Simulation summary

vdW-DF3-opt2 run on Ti2ZnO (Cmcm) finished: D(E) averaged from about 0.2 eV below to about 0.2 eV above EF = 0.738 states/eV per atom
HISS run on Rh4InSn6(001) (I-42m), 9.7 Å film (remark: doubtful) finished: D(E) averaged from about 0.2 eV below to about 0.2 eV above EF = 0.375 states/eV per atom
v2-sregTM run on Zr2N (P-3m1) finished: D(E) averaged from about 0.2 eV below to about 0.2 eV above EF = 0.987 states/eV per atom, mean carrier speed at the Fermi energy = 2.546 10⁵ m/s
r²SCAN run on HfAgZn, (10-10) thin film, about 13 Å thick (on the ordered crystal's own axes), with Cd for the outermost Ag finished: D(E) averaged from about 0.2 eV below to about 0.2 eV above EF = 0.717 states/eV per atom
rev-vdW-DF2 run on ZrMoTe4 (Cm), ultrathin sheet, 1 layer (remark: doubtful: the average over energy may be far from the value at the Fermi level itself, and can even change the other way) finished: D(E) averaged from about 0.2 eV below to about 0.2 eV above EF = 0.752 states/eV per atom
vdW-DF-cx run on Sr2PdCuAs4 (Amm2), (010) surface, 11.0 Å film (remark: doubtful) finished: D(E) averaged from about 0.2 eV below to about 0.2 eV above EF = 0.501 states/eV per atom
HSE run on Sc6PtCu5(010) (Cmmm), 13.6 Å film finished: D(E) averaged from about 0.2 eV below to about 0.2 eV above EF = 0.548 states/eV per atom
vdW-DF-cx run on Y4ScSe4(110) (I4/m), 18.5 Å film finished: D(E) averaged from about 0.2 eV below to about 0.2 eV above EF = 0.791 states/eV per atom
r²SCAN run on LaZn3Si (I4mm) finished: D(E) averaged from about 0.2 eV below to about 0.2 eV above EF = 0.258 states/eV per atom
AM05 run on SrAu2AgGe (Imm2), (100) surface, 8.8 Å film finished: D(E) averaged from about 0.2 eV below to about 0.2 eV above EF = 0.378 states/eV per atom
GGA-PBEsol run on Ca2Cu3Zn(10-10) (P63/mmc), 4.6 Å film finished: D(E) averaged from about 0.2 eV below to about 0.2 eV above EF = 0.588 states/eV per atom
GGA-PBEsol run on zirconium dodecaboride (ZrB12) (Fm-3m), (001) surface plane, 7.4 Å film finished: D(E) averaged from about 0.2 eV below to about 0.2 eV above EF = 0.231 states/eV per atom
GGA-PBEsol run on Ca2Cu2Ga (C2/c), (010) surface, 5.6 Å film finished: D(E) averaged from about 0.2 eV below to about 0.2 eV above EF = 0.677 states/eV per atom
r2SCAN+SOC run on Sc2SbTe(110) (P4/mmm), 5.8 Å film finished: D(E) averaged from about 0.2 eV below to about 0.2 eV above EF = 0.614 states/eV per atom
r²SCAN run on MoPt5(010) (Cmmm), 11.8 Å film finished: D(E) averaged from about 0.2 eV below to about 0.2 eV above EF = 1.214 states/eV per atom
GGA-PBEsol run on Au3Ag3Ga(0001) (P63/m), 11.8 Å film finished: D(E) averaged from about 0.2 eV below to about 0.2 eV above EF = 0.326 states/eV per atom
HSE12 run on Pt6Cu5Sb, (001) film, about 12 Å thick (on the ordered crystal's own axes) finished: D(E) averaged from about 0.2 eV below to about 0.2 eV above EF = 0.253 states/eV per atom
HSE12s run on Ta5W4Al (P4/mmm), (110) surface, 6.9 Å film (remark: doubtful) finished: D(E) averaged from about 0.2 eV below to about 0.2 eV above EF = 0.731 states/eV per atom
vdW-DF2 run on Au3GeSb (P-1), (010) surface, 12.4 Å film finished: D(E) averaged from about 0.2 eV below to about 0.2 eV above EF = 0.393 states/eV per atom
r²SCAN run on YPt3As (I4mm), (100) surface, 8.0 Å film finished: D(E) averaged from about 0.2 eV below to about 0.2 eV above EF = 0.613 states/eV per atom
HISS run on SrCa2In2Ge(010) (Cmcm), 5.8 Å film finished: D(E) averaged from about 0.2 eV below to about 0.2 eV above EF = 0.362 states/eV per atom
r²SCAN run on HfAg3 (P4/nmm), (100) surface, 9.6 Å film finished: D(E) averaged from about 0.2 eV below to about 0.2 eV above EF = 0.415 states/eV per atom
r²SCAN run on V10Mn (C2/m), (100) surface, 20.6 Å film finished: D(E) averaged from about 0.2 eV below to about 0.2 eV above EF = 1.369 states/eV per atom
HSE run on CoPt2Cu(11-20) (R3m), 6.7 Å film finished: D(E) averaged from about 0.2 eV below to about 0.2 eV above EF = 0.345 states/eV per atom, spin polarization near EF = -0.62 %, maximum atom-resolved spin moment = 2.414 μB
HSE run on HfTaGe(001) (P4/nmm), 14.8 Å film finished: D(E) averaged from about 0.2 eV below to about 0.2 eV above EF = 0.791 states/eV per atom
r²SCAN run on Ni3AuSn6(11-20) (R-3m), 8.5 Å film finished: D(E) averaged from about 0.2 eV below to about 0.2 eV above EF = 0.426 states/eV per atom
HSE run on TbTl3 (Pm-3m) (remark: not the ground state) finished: D(E) averaged from about 0.2 eV below to about 0.2 eV above EF = 1.530 states/eV per atom, spin polarization near EF = -77.59 %, maximum atom-resolved spin moment = 6.117 μB
GGA-PBEsol run on La3Al4Ge2(010) (C2/m), 8.6 Å film finished: D(E) averaged from about 0.2 eV below to about 0.2 eV above EF = 0.646 states/eV per atom
r²SCAN run on Mg3RuRh2Sn3(10-10) (P-62m), 6.5 Å film finished: D(E) averaged from about 0.2 eV below to about 0.2 eV above EF = 0.556 states/eV per atom
HSEsol run on Y5PdIn4 (P4/mmm) finished: D(E) averaged from about 0.2 eV below to about 0.2 eV above EF = 0.428 states/eV per atom
rMS-RPBEl run on TiV2C(010) (Cmcm), 13.0 Å film finished: D(E) averaged from about 0.2 eV below to about 0.2 eV above EF = 0.771 states/eV per atom
HSE run on WCo3Al2(101) (P4/mmm), 7.9 Å film finished: D(E) averaged from about 0.2 eV below to about 0.2 eV above EF = 0.264 states/eV per atom